Compound & Case & Method & Remark & Activation energy for reaction out of the adsorbed state from the Arrhenius equation at 250 °C [eV] & log10 of the first-order rate constant for reaction of the adsorbed species, in s⁻¹, at 250 °C & log10 γ (γ = reaction probability per collision) at 250 °C \\
\hline
hydroxyl-covered (-111) face of monoclinic-phase HfO2 with 2.3 singly coordinated and 2.3 bridging OH species per nm² & reaction O-[C3H9Si]* + HfCl4 → O-HfCl3* + [C3H9Si]Cl at a full inhibitor layer of (dimethylamino)trimethylsilane (bound by SiMe3(NMe2) + H* → SiC3H9* + C2H7N; 3.1 per nm²), supercell area 1.31 nm², p_gas = 10 Pa & transition-state theory on rev-vdW-DF2//r2SCAN+rVV10 & not checked against measurements; a higher saddle may lie on the way; with estimated vibrations & 2.62 & -14.1 & -28.9 \\